Simulation summary

Q: What does vdW-DF2 give for SiMe3(OMe) adsorbed on bare CoSi2(111), ending in a Si-Co-Si trilayer (coverage 0.91 per nm², intact) (remark: not checked against measurements)?
A: The adsorption energy, negative when adsorption is favourable is -0.46 eV.

Task: estimate the r2SCAN+rVV10 result for EtCOOH adsorbed on bare θ-TaN(0001), ending in Ta (intact molecule, surface coverage 1.12 nm^-2) (remark: this method missed its lab check; the surface is metastable, as it has a lower form; at best metastable, as a reacted form is lower in r2SCAN+rVV10).
Answer: adsorption energy, negative when adsorption is favourable -2.89 eV

Q: What does r2SCAN+rVV10//rev-vdW-DF2 give for HI on Mo(110) with 6.2 preadsorbed Br atoms per nm² (in-plane cell area 1.12 nm²) (remark: the same calculation in rev-vdW-DF2 missed its lab check on clean surfaces)?
A: The surface binding energy of the adsorbate, Eb (negative if bound) is -0.69 eV.

Q: What does RPBE-D3//r2SCAN+rVV10 give for InEt3 adsorbed on hydroxylated β-Ga2O3(010), with 5.8 terminal OH and 5.8 bridging OH per nm² (coverage 0.73 per nm², intact) (remark: not checked against measurements)?
A: The adsorption energy, negative when adsorption is favourable is -1.11 eV.

Q: What does rev-vdW-DF2 give for HCl adsorbed on Si-terminated C54-TiSi2(111) precovered with 8.8 Si per nm² (1.36 nm² cell) (remark: this method missed its lab check on clean surfaces)?
A: The surface binding energy of the adsorbate, Eb (negative if bound) is -0.25 eV and the change in adsorption energy relative to the clean surface (positive = weaker binding) is -0.02 eV.

Task: estimate the RPBE result for atomic H adsorbed on Ru(0001), with a full layer of H in fcc hollows (coverage 0.99 per nm²) (remark: not checked against measurements).
Answer: adsorption energy, negative when adsorption is favourable -1.92 eV and adsorption energy relative to ½ H2 0.37 eV

Task: estimate the vdW-DF2 result for C2H4 on clean Ir(111) (intact molecule, surface coverage 0.98 nm^-2) (remark: the same calculation in r2SCAN+rVV10 missed its lab check).
Answer: adsorption energy, negative when adsorption is favourable -0.57 eV

Task: estimate the rev-vdW-DF2//r2SCAN+rVV10 result for AlCl3 on GaN(0001) terminated by a 3:1 mix of OH and H2O on the top Ga atoms (intact molecule, surface coverage 0.95 nm^-2) (remark: not checked against measurements; the slab has an unscreened polarization field; counts from the monomer, though the vapour can be largely dimers; the surface is metastable, as it has a lower form; a bond of the surface opens).
Answer: adsorption energy, negative when adsorption is favourable -2.54 eV

Task: estimate the r2SCAN+rVV10 result for CH3F adsorbed on bare Ge(100), with buckled dimers (p(2×2)) (coverage 0.78 per nm², intact) (remark: this method missed its lab check).
Answer: adsorption energy, negative when adsorption is favourable -0.43 eV

Q: What does r2SCAN+rVV10 give for SiH3(NMe2) adsorbed on fluorinated rutile TiO2(110), with 5.2 terminal F and 5.2 bridging F per nm² (intact molecule, surface coverage 0.87 nm^-2) (remark: not checked against measurements; the gap nearly closes, so it's sensitive to the cell and method; depends on the slab's thickness; the surface is metastable, as it has a lower form; at best metastable, as a reacted form is lower in r2SCAN+rVV10)?
A: The adsorption energy, negative when adsorption is favourable is -0.72 eV.

Q: What does ωB97M-V//r2SCAN+rVV10 give for SiMe3(NEt2) adsorbed on amorphous SiO2 with 2.1 OSiMe3 and 2.1 OH per nm² (intact molecule, surface coverage 0.69 nm^-2) (remark: not checked against measurements; one small patch, and a learned potential made the glass; the surface is metastable, as it has a lower form)?
A: The adsorption energy, negative when adsorption is favourable is -0.76 eV.

Task: estimate the vdW-DF2 result for SiMe3(NEt2) adsorbed on TiN(111), with a full layer of NH in the places of the next N (intact molecule, surface coverage 1.08 nm^-2) (remark: not checked against measurements; an idealized termination).
Answer: adsorption energy, negative when adsorption is favourable -0.64 eV

Q: What does RPBE-D3//r2SCAN+rVV10 give for 1,2,4-triazole adsorbed on bare α-MoO3(010) (intact molecule, surface coverage 0.77 nm^-2)?
A: The adsorption energy, negative when adsorption is favourable is -0.30 eV.

Q: What does r2SCAN+rVV10 give for N2O on amorphous HfO2 with 6.7 OH/nm² (intact molecule, surface coverage 0.84 nm^-2) (remark: not checked against measurements; one small patch, and a learned potential made the glass)?
A: The adsorption energy, negative when adsorption is favourable is -0.48 eV.

Q: What does optB88-vdW//rev-vdW-DF2 give for SiCl2F2 adsorbed on Si-terminated NbSi2(10-12) (remark: the same calculation in rev-vdW-DF2 missed its lab check)?
A: The surface binding energy of the adsorbate, Eb (negative if bound) is -0.42 eV and the formation energy relative to HF(g), SiH4(g), HCl(g) and H2(g) is -4.71 eV.

Task: estimate the rev-vdW-DF2//r2SCAN+rVV10 result for WCl6 adsorbed on monolayer MoS2 (freestanding) (intact molecule, surface coverage 0.72 nm^-2) (remark: not checked against measurements).
Answer: adsorption energy, negative when adsorption is favourable -0.50 eV

Q: What does r2SCAN+rVV10 give for Mo(NMe2)4 adsorbed on bare β-Mo2N(001) (coverage 0.69 per nm², intact) (remark: this method missed its lab check; the surface is metastable, as it has a lower form)?
A: The adsorption energy, negative when adsorption is favourable is -4.31 eV.

Task: estimate the ωB97M-V//r2SCAN+rVV10 result for TaCl5 adsorbed on the clean m-ZrO2(-111) surface (intact molecule, surface coverage 0.75 nm^-2) (remark: not checked against measurements).
Answer: adsorption energy, negative when adsorption is favourable -3.69 eV

Task: estimate the optB88-vdW//rev-vdW-DF2 result for SiH3Cl/Ti5Si3(0001) with mixed Si/Ti termination (remark: the same calculation in rev-vdW-DF2 missed its lab check; the program warned about an electronic state).
Answer: surface binding energy of the adsorbate, Eb (negative if bound) -2.54 eV and reaction energy to form it from the gases SiH4, HCl and H2 -3.33 eV

Task: estimate the rev-vdW-DF2//r2SCAN+rVV10 result for H2S on the 2×1 reconstructed Si(100) surface terminated by one Cl per dimer atom (intact molecule, surface coverage 0.85 nm^-2) (remark: not checked against measurements).
Answer: adsorption energy, negative when adsorption is favourable -0.14 eV

Q: What does r2SCAN+rVV10//rev-vdW-DF2 give for Ti(C6H6)2* on Si-terminated TiSi(210) (cell axes b < c < a) (remark: the same calculation in rev-vdW-DF2 missed its lab check)?
A: The surface binding energy of the adsorbate, Eb (negative if bound) is -1.09 eV and the formation energy referenced to solid Ti and gas-phase CH4 and H2 is 13.22 eV.

Q: What does r2SCAN+rVV10//rev-vdW-DF2 give for W(110) with adsorbed CH2CO (remark: the same calculation in rev-vdW-DF2 missed its lab check)?
A: The surface binding energy of the adsorbate, Eb (negative if bound) is -3.31 eV and the reaction energy to form it from the gases CH4, H2O and H2 is 0.98 eV.

Task: estimate the RPBE-D3//r2SCAN+rVV10 result for hydroxylated wurtzite ZnO(0001) (5.6 bridging OH per nm²) with adsorbed CO (intact molecule, surface coverage 0.92 nm^-2) (remark: not checked against measurements; the slab has an unscreened polarization field; a bond of the surface opens).
Answer: adsorption energy, negative when adsorption is favourable -0.72 eV

Q: What does rev-vdW-DF2//r2SCAN+rVV10 give for SiMe2Cl2 adsorbed on bare α-Al2O3(0001) (coverage 0.73 per nm², intact) (remark: not checked against measurements; at best metastable, as a reacted form is lower in r2SCAN+rVV10)?
A: The adsorption energy, negative when adsorption is favourable is -0.97 eV.